Relaxed structures from a DFT study of interstitial Cl near the interface of amorphous HfO2 on amorphous In3GaZn2O8

They can include metastable forms and reference structures, such as a clean host or a free molecule. Learned potentials proposed many of the starting structures, and made any amorphous part.

A periodic cell (ClGa10Hf40In30O160Zn20, charge +1), relaxed in r2SCAN:
261
Lattice="11 0 0 0 11 0 0 0 26.6804" pbc="T T T"
O 5.189 3.416 0.039
In 1.637 9.348 0.249
O 4.234 5.872 0.264
O 4.916 0.099 0.471
Ga 0.772 4.105 0.749
O 3.358 8.328 0.683
In 9.594 1.78 0.786
O 10.463 5.516 0.884
Zn 4.714 1.853 1.068
O 0.265 7.887 1.121
Cl 6.84 5.834 1.237
O 7.505 9.691 1.454
In 9.695 9.463 1.811
O 8.6 3.357 1.864
O 1.911 5.117 1.924
In 4.63 9.604 1.884
O 0.686 10.326 1.887
O 0.37 2.774 2.021
Zn 7.161 0.515 2.118
Zn 5.669 4.021 2.073
In 3.61 6.6 2.068
In 1.629 1.108 2.385
Ga 0.693 6.508 2.355
O 8.876 7.544 2.43
O 9.188 0.495 2.457
O 3.377 2.243 2.464
In 8.92 5.373 2.453
O 6.144 2.225 2.582
Zn 7.033 8.18 2.565
O 5.152 7.793 2.917
O 3.029 10.525 3.011
O 2.046 7.414 3.238
O 8.91 3.161 3.323
Zn 2.994 3.95 3.314
O 4.621 5.069 3.324
O 5.756 10.694 3.44
O 10.616 5.785 3.687
Zn 4.283 0.939 3.814
In 1.507 9.292 3.788
O 10.337 9.28 4.003
Zn 7.263 2.365 4.131
In 0.005 3.584 4.121
O 0.633 1.39 4.314
O 7.911 5.672 4.327
In 9.828 0.293 4.528
In 9.238 7.479 4.61
O 7.188 8.184 4.644
In 5.654 6.54 4.7
O 1.915 3.974 4.866
O 7.865 0.698 5.022
In 6.54 9.983 5.325
O 3.467 1.331 5.474
O 3.755 6.901 5.689
O 9.788 3.712 5.753
O 1.81 9.291 5.833
O 7.012 3.121 5.868
Ga 8.073 4.67 5.919
In 1.515 1.193 6.271
In 2.582 5.272 6.341
O 4.685 9.701 6.327
O 6.276 5.568 6.395
O 10.61 0.111 6.514
O 9.805 7.938 6.536
Ga 3.31 8.457 6.573
Ga 4.203 0.402 6.906
Zn 0.208 9.21 6.949
Zn 5.456 3.582 6.985
In 7.58 1.384 7.113
O 7.394 10.296 7.215
O 5.503 1.542 7.447
O 0.956 5.577 7.518
O 3.796 4.24 7.599
O 8.74 5.305 7.552
In 10.55 4.006 7.746
O 2.683 0.309 7.904
O 0.846 2.296 7.95
Ga 9.1 7.054 7.957
O 9.07 2.336 8.135
Zn 6.326 6.067 8.22
O 2.863 8.078 8.319
In 10.323 0.602 8.584
O 7.502 7.563 8.777
O 0.458 9.762 8.835
O 6.298 4.086 8.854
Zn 1.439 6.755 9.017
In 6.982 9.655 9.12
O 10.377 7.045 9.292
Zn 2.112 1.964 9.385
Zn 5.366 1.28 9.461
In 2.595 9.802 9.529
O 4.915 10.354 9.615
O 7.251 1.185 9.657
In 4.299 4.465 9.656
O 9.024 10.039 9.73
In 8.001 3.391 9.773
O 10.043 4.257 9.843
O 3.964 2.437 9.911
O 5.259 6.434 9.865
O 2.622 5.671 10.262
Ga 10.477 8.816 10.257
O 10.418 1.211 10.537
O 2.287 0.459 10.74
O 1.309 8.05 10.7
Ga 9.791 5.932 10.801
In 7 7.072 11.039
In 3.744 7.223 11.111
In 8.5 0.57 11.229
O 1.64 2.972 11.211
O 7.998 5.269 11.18
O 6.612 9.097 11.187
O 9.149 7.679 11.349
In 10.588 3.042 11.613
Ga 5.114 10.127 11.586
O 3.498 9.166 11.656
O 8.464 2.688 11.763
Zn 0.75 0.394 11.86
In 3.546 1.923 11.947
O 4.056 4.092 12.074
In 2.017 4.804 12.123
O 10.793 9.707 12.082
O 5.425 0.898 12.216
O 10.861 5.262 12.194
O 5.375 6.781 12.554
In 1.347 8.374 12.787
Zn 8.052 4.218 12.905
O 8.055 10.708 13.025
In 9.132 8.818 13.117
O 10.809 1.524 13.158
O 2.571 6.605 13.199
Ga 4.984 5.114 13.257
O 2.599 0.99 13.567
O 5.21 9.867 13.675
O 6.393 4.099 13.783
O 10.715 7.533 13.888
O 1.226 3.941 13.967
O 7.723 7.688 14.045
Zn 5.877 8.062 13.983
Hf 6.37 0.433 14.2
Zn 3.385 10.369 14.327
O 9.203 4.607 14.404
Hf 10.982 5.616 14.38
Zn 9.784 0.721 14.671
Hf 1.183 2.042 14.685
O 2.24 8.778 14.687
O 4.315 5.293 14.993
O 5.2 1.937 15.075
Hf 3.153 6.992 15.333
O 8.089 0.426 15.38
O 0.492 10.951 15.362
Zn 8.292 6.702 15.541
O 10.433 2.42 15.661
O 4.907 7.984 15.664
Hf 5.82 3.896 15.755
O 1.501 5.926 15.829
O 2.484 2.377 16.205
O 5.872 10.771 16.163
O 10.008 5.962 16.255
O 3.128 10.722 16.28
O 7.49 2.802 16.351
Hf 9.259 3.865 16.408
O 6.955 5.45 16.366
Hf 1.373 9.739 16.633
Hf 4.354 1.202 16.827
O 7.661 7.949 17.015
Hf 5.839 8.945 17.179
Hf 7.806 0.918 17.297
O 4.665 3.42 17.34
O 2.546 7.828 17.286
O 10.829 8.294 17.343
O 0.163 4.109 17.565
Hf 0.665 6.425 17.641
O 9.51 10.681 17.62
Hf 2.046 3.315 17.884
O 9.259 2.072 18.219
O 8.637 4.636 18.197
O 5.962 1.283 18.291
Hf 7.087 6.016 18.328
Hf 9.062 8.807 18.289
O 5.333 7.385 18.4
O 4.523 9.906 18.505
O 7.258 10.037 18.501
O 1.313 10.659 18.453
O 3.38 1.879 18.653
O 2.224 5.179 18.69
O 0.915 2.13 19.095
Hf 10.509 0.554 19.19
Hf 3.608 8.139 19.285
Hf 5.252 2.995 19.415
Hf 10.077 3.657 19.391
O 6.004 4.816 19.357
O 8.383 7.178 19.448
O 10.702 5.848 19.472
O 1.485 7.693 19.683
O 10.017 9.482 19.967
Hf 5.946 10.722 20.017
Hf 2.534 0.661 20.058
O 6.842 2.411 20.48
Hf 1.56 5.753 20.591
O 3.644 6.61 20.631
O 4.546 1.051 20.697
O 9.845 1.921 20.668
O 8.741 4.476 20.699
O 2.756 9.681 20.664
O 5.161 9.065 20.891
O 0.67 0.168 20.973
O 0.508 3.976 21.005
O 4.299 3.687 21.122
Hf 9.335 6.316 21.081
Hf 0.731 9.059 21.114
O 7.385 10.684 21.374
O 2.328 1.915 21.693
O 0.136 6.947 21.843
Hf 0.339 2.121 22.034
Hf 7.531 3.449 21.951
O 8.054 7.57 22.033
Hf 4.438 5.497 22.169
O 6.448 5.158 22.37
O 2.304 5.582 22.479
Hf 3.936 9.117 22.512
Hf 4.171 2.165 22.623
Hf 8.241 9.48 22.591
O 1.981 8.549 22.736
O 10.255 9.362 22.738
O 4.181 0.036 23.046
O 8.902 5.324 23.047
O 6.228 2.328 23.244
O 8.963 2.559 23.213
O 4.84 7.35 23.215
O 4.111 4.078 23.64
O 0.633 0.649 23.681
Hf 7.309 6.56 23.743
Hf 1.403 6.854 23.713
O 0.493 3.22 23.772
O 7.322 8.597 24.22
O 8.665 10.851 24.188
Hf 9.787 4.141 24.462
Hf 7.577 1.581 24.581
O 3.294 1.877 24.563
Hf 10.56 10.216 24.605
O 3.713 9.158 24.725
O 0.01 5.856 24.807
O 6.154 0.114 24.871
O 5.807 5.841 24.985
O 2.829 6.276 24.967
Hf 4.116 0.062 25.159
Hf 1.229 1.853 25.249
O 0.604 8.45 25.17
O 8.093 3.394 25.439
O 8.495 6.269 25.427
Hf 4.523 7.437 25.547
Hf 3.748 4.414 25.581
Zn 6.741 4.52 26.02
Hf 7.311 9.799 26.021
O 10.795 0.558 26.134
O 2.31 0.22 26.228
O 10.654 3.138 26.16
Hf 10.151 7.094 26.168
O 9.313 9.065 26.204
O 2.154 3.492 26.32
O 5.877 8.522 26.531
O 7.873 0.886 26.58

A periodic cell (ClGa10Hf40In30O160Zn20, charge +1), relaxed in r2SCAN:
261
Lattice="11 0 0 0 11 0 0 0 26.6804" pbc="T T T"
In 1.667 9.27 0.237
O 4.23 5.821 0.256
O 5.097 0.054 0.532
O 3.401 8.27 0.719
Ga 0.846 4.063 0.759
In 9.635 1.776 0.935
O 10.548 5.388 0.942
Zn 5.207 1.984 1.11
O 0.272 7.835 1.154
Cl 6.01 5.171 1.256
O 8.725 7.161 1.538
O 7.536 9.6 1.478
Zn 6.893 7.668 1.562
In 9.689 9.373 1.771
O 0.661 2.595 1.912
In 4.721 9.533 1.927
O 0.732 10.244 1.91
In 1.965 0.977 1.952
O 1.968 5.085 1.987
O 7.182 4.292 2.09
In 3.643 6.51 2.149
Zn 7.201 0.232 2.446
O 3.62 2.224 2.391
Ga 0.733 6.489 2.403
O 9.227 0.389 2.513
In 8.982 5.242 2.455
O 6.269 1.954 2.81
O 9.311 3.136 2.771
O 5.323 7.637 2.795
O 3.132 10.488 2.969
Zn 2.997 3.805 3.282
O 2.11 7.397 3.273
O 5.754 10.477 3.597
Zn 5.897 3.675 3.658
O 4.554 5.015 3.742
O 10.568 5.961 3.715
In 1.557 9.307 3.727
Zn 4.399 0.914 3.798
Zn 8.012 2.284 3.887
O 10.271 9.06 3.87
In 0.055 3.305 4.028
O 0.716 1.224 4.281
O 7.956 5.703 4.299
In 9.979 0.065 4.552
In 5.738 6.648 4.742
In 9.27 7.385 4.746
O 1.869 3.923 4.819
O 7.289 8.09 4.933
O 8.031 0.646 4.975
O 3.551 1.346 5.449
O 6.956 3.157 5.402
In 6.622 9.911 5.413
O 9.741 3.589 5.625
O 3.827 6.976 5.724
Ga 8.087 4.651 5.838
O 1.853 9.354 5.78
In 1.577 1.163 6.235
In 2.621 5.29 6.211
O 6.308 5.479 6.388
O 4.755 9.731 6.44
O 10.671 0.053 6.542
O 9.902 8.007 6.599
Ga 3.342 8.522 6.578
Ga 4.282 0.467 6.905
In 7.626 1.466 6.92
Zn 5.483 3.635 6.929
Zn 0.348 9.198 7.034
O 7.465 10.403 7.245
O 5.595 1.651 7.393
O 8.845 5.348 7.399
O 0.998 5.567 7.434
O 3.796 4.272 7.532
In 10.575 4.003 7.657
O 2.751 0.355 7.894
O 0.842 2.282 7.904
Ga 9.138 7.079 7.954
O 9.043 2.369 8.054
Zn 6.351 6.087 8.194
O 2.807 8.132 8.296
In 10.293 0.607 8.563
O 7.524 7.577 8.745
O 6.329 4.111 8.811
O 0.505 9.808 8.894
Zn 1.448 6.737 8.965
In 7.023 9.702 9.121
O 10.413 7.043 9.287
Zn 5.428 1.352 9.44
Zn 2.114 1.992 9.354
In 2.642 9.85 9.533
In 4.295 4.495 9.59
O 4.972 10.425 9.593
O 7.291 1.234 9.716
O 9.052 10.054 9.738
In 8.009 3.376 9.764
O 10.03 4.267 9.785
O 5.253 6.461 9.826
O 3.982 2.469 9.876
O 2.622 5.68 10.23
Ga 10.511 8.824 10.271
O 10.423 1.244 10.506
O 2.3 0.505 10.734
O 1.318 8.034 10.733
Ga 9.788 5.933 10.779
In 6.989 7.082 11.02
In 3.724 7.239 11.093
O 1.645 3.003 11.179
O 7.991 5.281 11.16
O 6.631 9.113 11.175
In 8.537 0.592 11.263
O 9.152 7.685 11.328
In 10.599 3.067 11.593
O 3.532 9.201 11.584
Ga 5.143 10.162 11.569
Zn 0.755 0.411 11.842
O 8.491 2.718 11.777
In 3.55 1.951 11.927
O 4.047 4.112 12.066
In 2.015 4.827 12.109
O 10.786 9.727 12.084
O 5.426 0.926 12.226
O 10.852 5.267 12.177
O 5.361 6.8 12.532
In 1.319 8.376 12.803
Zn 8.037 4.24 12.9
O 8.052 10.716 13.04
O 10.801 1.53 13.142
In 9.11 8.818 13.1
O 2.568 6.622 13.198
Ga 4.969 5.136 13.25
O 2.593 1.018 13.558
O 5.192 9.882 13.667
O 6.379 4.124 13.783
O 10.687 7.533 13.885
O 1.212 3.954 13.951
O 7.699 7.698 14.042
Zn 5.852 8.075 13.98
Hf 6.348 0.45 14.209
Zn 3.366 10.393 14.327
O 9.182 4.624 14.407
Hf 10.96 5.617 14.379
Zn 9.764 0.74 14.669
Hf 1.166 2.055 14.678
O 2.224 8.795 14.685
O 4.298 5.316 14.989
O 5.18 1.955 15.078
Hf 3.129 7.007 15.342
O 8.064 0.463 15.387
O 0.467 10.966 15.368
Zn 8.27 6.727 15.548
O 10.414 2.448 15.653
O 4.883 8.001 15.666
Hf 5.799 3.918 15.754
O 1.475 5.937 15.834
O 2.45 2.4 16.212
O 5.844 10.788 16.17
O 9.984 5.977 16.257
O 3.101 10.742 16.282
O 7.462 2.825 16.365
Hf 9.234 3.883 16.416
O 6.931 5.472 16.369
Hf 1.347 9.757 16.646
Hf 4.324 1.229 16.831
O 7.628 7.968 17.027
Hf 5.802 8.962 17.192
Hf 7.771 0.938 17.307
O 4.64 3.437 17.336
O 2.507 7.847 17.296
O 10.796 8.312 17.359
O 0.123 4.128 17.58
Hf 0.631 6.438 17.649
O 9.468 10.701 17.638
Hf 2.004 3.335 17.895
O 9.225 2.094 18.231
O 8.608 4.663 18.206
O 5.924 1.297 18.3
Hf 7.058 6.039 18.332
Hf 9.03 8.826 18.308
O 5.295 7.408 18.416
O 4.48 9.923 18.522
O 7.216 10.05 18.518
O 1.277 10.683 18.461
O 3.345 1.901 18.659
O 2.172 5.198 18.707
O 0.877 2.149 19.108
Hf 10.467 0.575 19.208
Hf 3.573 8.164 19.319
Hf 5.218 3.021 19.414
Hf 10.036 3.684 19.41
O 5.975 4.834 19.351
O 10.663 5.877 19.493
O 8.338 7.203 19.47
O 1.456 7.725 19.725
O 9.989 9.5 19.982
Hf 5.9 10.732 20.03
Hf 2.482 0.681 20.058
O 6.799 2.426 20.49
Hf 1.511 5.783 20.621
O 3.608 6.601 20.622
O 4.494 1.054 20.71
O 9.803 1.947 20.685
O 8.699 4.502 20.718
O 2.704 9.713 20.711
O 5.088 9.079 20.915
O 0.619 0.191 20.99
O 0.465 3.998 21.032
O 4.255 3.71 21.103
Hf 9.286 6.344 21.105
Hf 0.685 9.082 21.162
O 7.331 10.685 21.394
O 2.277 1.929 21.694
O 0.083 6.978 21.873
Hf 7.477 3.47 21.964
Hf 0.292 2.141 22.057
O 8.005 7.597 22.068
Hf 4.38 5.518 22.164
O 6.395 5.199 22.367
O 2.252 5.658 22.514
Hf 4.125 2.155 22.608
Hf 3.882 9.178 22.556
Hf 8.186 9.508 22.64
O 1.934 8.586 22.808
O 10.201 9.376 22.772
O 4.196 0.066 23.109
O 8.854 5.353 23.076
O 8.904 2.591 23.233
O 6.186 2.368 23.253
O 4.753 7.409 23.251
O 4 4.061 23.567
O 0.571 0.661 23.715
O 0.44 3.24 23.805
Hf 7.257 6.575 23.759
Hf 1.31 6.885 23.789
O 8.614 10.873 24.235
O 7.266 8.617 24.264
O 3.166 1.852 24.52
Hf 9.748 4.171 24.508
Hf 7.542 1.637 24.621
Hf 10.508 10.207 24.658
O 6.141 0.147 24.89
O 5.691 5.812 24.926
O 10.902 5.9 24.898
O 3.716 9.26 24.858
O 2.777 6.326 25.012
O 0.585 8.485 25.229
Hf 4.139 0.177 25.262
Hf 1.162 1.864 25.262
O 8.116 3.398 25.506
Hf 3.783 4.312 25.506
O 8.347 6.168 25.487
Hf 4.449 7.44 25.52
Zn 6.689 4.486 25.895
Hf 7.283 9.878 26.065
O 10.842 0.502 26.198
O 5.207 3.051 26.178
O 10.607 3.092 26.207
O 9.271 9.079 26.193
O 2.14 3.519 26.254
Hf 9.953 7.044 26.35
O 2.392 0.333 26.504
O 7.94 0.914 26.605
O 5.972 8.34 26.586

A periodic cell (ClGa10Hf40In30O160Zn20, charge +1), relaxed in r2SCAN:
261
Lattice="11 0 0 0 11 0 0 0 26.6804" pbc="T T T"
O 4.228 5.623 0.241
In 1.704 9.257 0.246
O 4.823 0.086 0.554
Cl 6.615 7.091 0.628
Ga 0.81 4.087 0.748
O 3.438 8.225 0.679
O 10.473 5.472 0.907
In 9.615 1.855 0.964
Zn 4.929 1.928 1.099
O 0.315 7.822 1.134
O 7.097 5.098 1.361
O 7.526 9.693 1.468
In 9.783 9.408 1.834
O 0.801 10.245 1.902
O 0.507 2.682 1.971
O 1.925 5.065 1.962
In 3.68 6.503 2.03
In 4.604 9.594 1.973
Zn 7.232 0.462 2.239
In 1.739 1.038 2.396
In 8.87 5.308 2.39
Ga 0.72 6.464 2.399
O 9.273 0.413 2.509
O 3.487 2.217 2.468
Zn 5.952 4.108 2.511
O 8.895 7.51 2.462
O 6.282 2.225 2.613
Zn 7.072 8.232 2.71
O 9.062 3.213 2.783
O 5.115 7.798 3.019
O 2.12 7.345 3.234
O 3.086 10.504 3.152
Zn 2.986 3.885 3.329
O 4.603 5.063 3.435
O 5.814 10.671 3.496
O 10.605 5.762 3.702
Zn 4.403 0.999 3.828
In 1.605 9.203 3.866
Zn 7.724 2.439 4.007
In 10.933 3.526 4.021
O 10.44 9.192 4.014
O 0.669 1.362 4.296
O 7.859 5.628 4.28
In 9.94 0.174 4.582
In 9.299 7.391 4.608
O 7.235 8.163 4.723
In 5.63 6.566 4.759
O 1.857 3.878 4.877
O 7.984 0.701 4.973
In 6.596 9.986 5.374
O 3.541 1.378 5.471
O 7.007 3.091 5.711
O 9.738 3.656 5.69
O 3.781 6.858 5.821
Ga 8.034 4.659 5.879
O 1.866 9.132 5.919
In 1.571 1.378 6.243
In 2.563 5.21 6.325
O 6.264 5.501 6.391
O 4.731 9.688 6.39
O 10.729 0.118 6.546
O 9.82 7.982 6.518
Ga 3.384 8.416 6.7
Ga 4.23 0.412 6.899
Zn 5.454 3.55 6.909
In 7.616 1.439 7.014
Zn 0.257 9.207 6.983
O 7.476 10.35 7.219
O 5.554 1.538 7.437
O 8.747 5.352 7.47
O 0.938 5.593 7.486
O 3.781 4.157 7.568
In 10.507 4.026 7.711
O 2.685 0.369 7.854
O 0.853 2.371 7.946
Ga 9.09 7.106 7.926
O 9.072 2.332 8.119
Zn 6.438 6.015 8.205
O 2.984 8.086 8.499
In 10.339 0.601 8.587
O 7.499 7.603 8.738
O 6.337 4.028 8.802
O 0.507 9.751 8.874
Zn 1.363 6.708 9.033
In 7.017 9.706 9.124
O 10.345 7.05 9.271
Zn 2.083 2.077 9.414
Zn 5.404 1.308 9.458
In 2.613 9.953 9.488
In 4.342 4.436 9.618
O 4.905 10.389 9.594
O 7.276 1.154 9.707
O 9.066 10.045 9.734
In 8.008 3.348 9.793
O 10.016 4.267 9.821
O 5.329 6.373 9.795
O 3.978 2.434 9.914
O 2.659 5.653 10.194
Ga 10.493 8.8 10.281
O 10.438 1.247 10.527
O 2.27 0.536 10.745
In 3.742 7.369 10.673
O 1.25 7.913 10.744
Ga 9.764 5.937 10.791
In 6.974 7.079 11.082
O 6.565 9.096 11.144
O 1.637 3.029 11.192
O 7.972 5.274 11.17
In 8.555 0.572 11.264
O 9.128 7.684 11.341
In 10.599 3.074 11.647
O 3.45 9.17 11.579
Ga 5.083 10.137 11.583
O 8.479 2.696 11.788
Zn 0.748 0.395 11.876
In 3.545 1.957 11.964
O 4.043 4.101 12.067
In 2.03 4.867 12.082
O 10.805 9.701 12.072
O 5.409 0.905 12.215
O 10.853 5.276 12.171
O 5.221 6.836 12.468
In 1.353 8.352 12.793
Zn 8.075 4.251 12.914
O 8.032 10.671 13.017
In 9.117 8.802 13.125
O 10.779 1.509 13.16
Ga 4.967 5.167 13.213
O 2.264 6.501 13.42
O 2.58 0.99 13.559
O 5.167 9.863 13.643
O 6.391 4.169 13.745
O 1.2 3.907 13.925
O 10.672 7.576 13.926
Zn 5.803 8.042 13.949
O 7.655 7.634 13.966
Hf 6.35 0.419 14.189
Zn 3.363 10.376 14.348
O 9.254 4.636 14.385
Hf 0.061 5.657 14.372
Zn 9.776 0.715 14.701
Hf 1.167 2.047 14.68
O 2.241 8.78 14.699
O 5.207 1.95 15.042
O 4.319 5.316 14.967
O 8.068 0.419 15.375
Hf 3.116 6.97 15.367
O 0.477 10.944 15.364
Zn 8.291 6.717 15.498
O 10.421 2.414 15.678
Hf 5.828 3.914 15.714
O 4.881 7.987 15.658
O 1.517 5.845 15.921
O 5.832 10.766 16.137
O 2.474 2.403 16.193
O 10.019 5.99 16.241
O 7.5 2.815 16.323
O 6.964 5.46 16.344
O 3.105 10.747 16.295
Hf 9.265 3.898 16.38
Hf 1.357 9.744 16.642
Hf 4.344 1.233 16.803
O 7.654 7.963 16.992
Hf 5.82 8.945 17.168
Hf 7.795 0.936 17.292
O 4.691 3.423 17.308
O 2.517 7.836 17.303
O 10.811 8.307 17.354
O 0.12 4.106 17.58
O 9.495 10.69 17.624
Hf 0.628 6.435 17.659
Hf 2.001 3.32 17.879
O 8.624 4.646 18.178
O 5.944 1.28 18.267
O 9.22 2.064 18.26
Hf 7.076 6.019 18.312
Hf 9.04 8.818 18.292
O 5.318 7.384 18.388
O 4.516 9.898 18.517
O 7.241 10.044 18.503
O 1.292 10.667 18.462
O 3.363 1.9 18.642
O 2.194 5.165 18.707
O 0.884 2.131 19.101
Hf 10.48 0.555 19.211
O 5.998 4.816 19.35
Hf 3.591 8.145 19.29
Hf 5.247 2.995 19.383
Hf 10.044 3.659 19.397
O 10.677 5.855 19.485
O 8.352 7.188 19.45
O 1.467 7.7 19.708
Hf 2.51 0.664 20.044
O 10.012 9.481 19.97
Hf 5.938 10.713 20.028
O 6.822 2.371 20.464
Hf 1.542 5.754 20.591
O 3.639 6.593 20.598
O 4.518 1.025 20.691
O 9.815 1.933 20.702
O 8.697 4.487 20.681
O 2.735 9.689 20.682
O 5.137 9.056 20.909
O 0.648 0.175 20.983
O 0.477 3.984 21.021
O 4.284 3.664 21.076
Hf 9.31 6.322 21.082
Hf 0.713 9.071 21.137
O 7.347 10.645 21.426
O 2.305 1.914 21.688
Hf 7.529 3.404 21.934
O 0.116 6.962 21.86
Hf 0.323 2.132 22.055
Hf 4.454 5.471 22.106
O 8.044 7.578 22.07
O 6.462 5.137 22.355
O 2.31 5.596 22.463
Hf 3.932 9.124 22.536
Hf 4.152 2.148 22.598
Hf 8.214 9.477 22.675
O 1.977 8.568 22.775
O 10.226 9.384 22.778
O 8.93 5.316 23.021
O 4.176 0.038 23.085
O 6.207 2.303 23.224
O 4.789 7.31 23.219
O 8.917 2.547 23.256
O 4.083 4.062 23.55
O 0.603 0.648 23.692
Hf 1.382 6.841 23.691
O 0.447 3.205 23.811
Hf 7.343 6.506 23.76
O 7.342 8.555 24.316
O 8.637 10.846 24.311
Hf 9.738 4.166 24.509
Hf 7.525 1.668 24.642
O 3.264 1.907 24.565
Hf 10.576 10.223 24.656
O 0.054 5.828 24.836
O 3.845 9.143 24.775
O 6.166 0.123 24.973
O 5.832 5.786 24.96
O 2.816 6.263 24.959
Hf 4.118 0.096 25.2
O 0.615 8.424 25.183
Hf 1.169 1.842 25.275
O 8.047 3.456 25.441
O 8.576 6.167 25.403
Hf 3.8 4.183 25.519
Hf 4.449 7.285 25.451
O 2.263 0.13 26.144
Hf 7.439 9.905 26.057
O 10.758 0.577 26.179
O 10.593 3.15 26.219
Zn 6.692 4.53 26.24
Hf 10.189 7.053 26.186
O 5.281 3.078 26.298
O 2.139 3.44 26.315
O 9.364 9.045 26.258
O 5.896 8.537 26.556
O 7.917 0.953 26.671
